Formula; System; Theory; Remark; Result
hydrogen interstitial close to the amorphous HfO2/amorphous In3GaZn2O8 interface; 3.0 Å inside a-In3GaZn2O8 from interface 1, coordinated by 1 O (q = +1) or by 1 Ga and 1 In (q = -1); DFT-HSE06; "one site in one model; one charge is only metastable; this method missed its lab check"; "transition level above valence band of amorphous In3GaZn2O8 (+1/0) 5.23 eV; transition level below conduction band of amorphous In3GaZn2O8 (+1/0) -2.97 eV; transition level above valence band of amorphous HfO2 (+1/0) 5.53 eV; transition level below conduction band of amorphous HfO2 (+1/0) 0.03 eV; transition level above valence band of amorphous In3GaZn2O8 (+1/-1) 3.33 eV; transition level below conduction band of amorphous In3GaZn2O8 (+1/-1) -1.06 eV"
hydrogen interstitial close to the amorphous Al2O3/amorphous In3GaZn2O8 interface; 0.5 Å inside a-Al2O3 from interface 2, coordinated by 1 O (q = +1) or by 1 In and 1 Zn (q = -1); TASK; "one site in one model; a metastable level in HSE06; the same calculation in HSE06 missed its lab check"; transition level above valence band of amorphous In3GaZn2O8 (0/-1) 0.43 eV